Pd cluster with 6 atoms on Mo(110), lowest-energy isomer identified, without surface reaction by RPBE (remark: the same calculation in r2SCAN+rVV10 missed its lab check) -> energy gain per atom on clustering of isolated adatoms (positive if clustering is favorable) 0.07 eV, adatom detachment energy (one atom, final state an isolated adatom) 0.10 eV, energy released per atom on forming the adsorbed cluster from free gas-phase atoms (positive if exothermic) 3.83 eV, dissociation energy into adsorbed 4-atom and 2-atom clusters 0.18 eV, dissociation energy into adsorbed 3-atom and 3-atom clusters 0.19 eV
originally adsorbate-free amorphous InGaZnO4 following oxygen-to-fluorine exchange (0.9 O removed per nm², 2 F added per O removed), 1.16 nm² slab cell by r2SCAN+rVV10 (remark: from a provisional projection; one patch of a glass that a learned potential made) -> initial-state average ICOHP of the back bonds to O left unbroken, for surface Zn that gains 1 added F neighbours -2.29 eV, post-modification mean ICOHP of surviving back bonds to O at surface Zn bonded to 1 added F -2.06 eV